Calculated properties

| formula | symmetry | system | theory | mean CLTE, 300 K to 1600 K (MD, universal potential) [×10⁻⁶ K⁻¹] |
|---|---|---|---|---|
| Lu$_2$(CN$_2$)$_3$ | C2/m | temperature: 1600 | PET-MAD, by classical dynamics | 4.4 |